compound & case & theory & remark & Ga 1s XPS binding energy shift (initial-state approximation) referenced to the mean of all Ga sites in the defect-free film [eV] & change in the atom's initial-state Ga 1s binding energy on introducing the defect [eV] \\
\hline
amorphous In-Ga-Zn oxide (In:Ga:Zn = 4:2:3) & Ga atom (bonded to 4 O; 3.58 Å from the defect) at interstitial H (charge +1; as a hydroxyl; nearest metals Zn at 2.5 Å, Zn at 2.7 Å, Zn at 2.8 Å, In at 2.9 Å and Ga at 3.6 Å) & r2SCAN & not checked against measurements; a learned potential made the glass; without the cell's charged background, about 0.2 eV higher per unit of positive charge; with the core hole its sign may differ & 0.07 & 0.13 \\
amorphous InGaZnO4 of low density (4.75 g/cm³) & Ga atom (bonded to 4 O; 3.99 Å from the defect) at interstitial H (charge -1; as H on metal; nearest metals Zn at 1.6 Å, Zn at 1.7 Å, Ga at 3.7 Å, In at 3.8 Å and Zn at 3.9 Å) & r2SCAN & not checked against measurements; a learned potential made the glass; usually not the lowest form at this charge; includes a lasting rearrangement of the glass; without the cell's charged background, about 0.2 eV higher per unit of positive charge; with the core hole its sign may differ & 0.04 & -0.03 \\
Ga₂O₃ in the amorphous phase & Ga atom (bonded to 4 O; to 5 O without the defect; 3.38 Å from the defect) at an O vacancy (charge 0; the missing O was bonded to 4 Ga; nearest metals Ga at 1.4 Å, Ga at 2.0 Å, Ga at 2.1 Å, Ga at 2.2 Å and Ga at 3.4 Å) & r2SCAN & not checked against measurements; a learned potential made the glass; with the core hole its sign may differ & 0.12 & -0.12 \\
amorphous In-Ga-Zn-O (In:Ga:Zn = 1:3:2) & Ga atom (bonded to 5 O; to 4 O without the defect; 3.46 Å from the defect) at an O vacancy (charge +2; the missing O was bonded to 1 In and 2 Ga; nearest metals Ga at 2.2 Å, In at 2.6 Å, Ga at 3.0 Å, Zn at 3.4 Å and In at 3.5 Å) & r2SCAN & not checked against measurements; a learned potential made the glass; includes a lasting rearrangement of the glass; without the cell's charged background, about 0.2 eV higher per unit of positive charge; with the core hole its sign may differ & 0.21 & -0.10 \\
amorphous Ga-Zn oxide (Ga:Zn = 1:1) & Ga atom (with a share of the trapped electrons; neighbours O at 1.85, 1.87 and 1.93 Å; nearest metal Ga at 2.38 Å; 4.27 Å from the defect) at interstitial H (charge -1; as a hydroxyl; nearest metals Ga at 2.2 Å, Ga at 2.4 Å, Zn at 2.4 Å, Zn at 2.6 Å and Zn at 2.7 Å) & r2SCAN & not checked against measurements; a learned potential made the glass; metals trap two of the electrons, and in HSE06 such forms are almost never as stable as charge +1; includes a lasting rearrangement of the glass; without the cell's charged background, about 0.2 eV higher per unit of positive charge; with the core hole its sign may differ & 0.05 & 0.31 \\
amorphous In-Ga-Zn-O (In:Ga:Zn = 3:1:1) & Ga atom (bonded to 4 O; to 5 O without the defect; 2.51 Å from the defect) at an O vacancy (charge +2; the missing O was bonded to 2 In, 1 Ga and 1 Zn; nearest metals Zn at 2.1 Å, In at 2.4 Å, Ga at 2.5 Å, In at 2.7 Å and Zn at 3.3 Å) & r2SCAN & not checked against measurements; a learned potential made the glass; includes a lasting rearrangement of the glass; without the cell's charged background, about 0.2 eV higher per unit of positive charge; with the core hole its sign may differ & 0.33 & 0.31 \\
amorphous In-Ga mixed oxide with a molar In-to-Ga ratio of 1:1 & Ga atom (bonded to 4 O; 2.72 Å from the defect) at an O vacancy (charge 0; the missing O was bonded to 1 In and 2 Ga; nearest metals Ga at 1.6 Å, In at 1.6 Å, Ga at 2.7 Å, Ga at 3.0 Å and In at 3.2 Å) & r2SCAN & not checked against measurements; a learned potential made the glass; with the core hole its sign may differ & 0.18 & 0.36 \\
amorphous In-Ga-Zn-O (In:Ga:Zn = 2:1:1) & Ga atom (with a share of the trapped electrons; neighbours O at 1.84, 1.96 and 2.04 Å; nearest metal In at 2.66 Å; 1.62 Å from the defect) at an O vacancy holding one H (charge -1; as H on metal; the missing O was bonded to 3 In and 1 Zn; nearest metals Ga at 1.6 Å, In at 1.7 Å, In at 2.4 Å, Zn at 3.0 Å and In at 3.6 Å) & r2SCAN & not checked against measurements; a learned potential made the glass; metals trap two of the electrons, and in HSE06 such forms are almost never as stable as charge +1; without the cell's charged background, about 0.2 eV higher per unit of positive charge; with the core hole its sign may differ & 0.26 & 0.21 \\